| Formula | Space group | Case | Functional | Remark | Result |
|---|---|---|---|---|---|
| Rb3Ac2BiS6 | C2/m | substitutional Ba impurity at the Rb site, 4g site at (0, 0.33, 0) | r²SCAN+rVV10 with HSE06 band edges | further charges may be stable | zero-phonon transition energy for hole capture by the q = -1 defect 2.94 eV; reorganisation energy λ for hole capture by a centre of charge -1 0.72 eV; mean phonon energy ħω for hole capture at q = -1 17 meV; lower bound on the electron–phonon coupling strength (Huang–Rhys S) for hole capture at defect charge -1 41.5; classical hole capture barrier (q = -1) 1.73 eV; PL peak position for radiative hole capture by the -1 charge state 2.23 eV |
| CdCON2H4Cl2 | P-1 | native Cl interstitial | r²SCAN+rVV10 with HSE06 band edges | further charges may be stable | zero-phonon line for electron capture in charge state 0 3.55 eV; reorganization energy for electron capture by the q = 0 defect 2.17 eV; emission peak energy for radiative electron capture in charge state 0 1.39 eV; full width at half maximum of the emission band at 300 K for electron capture at charge 0 0.95 eV |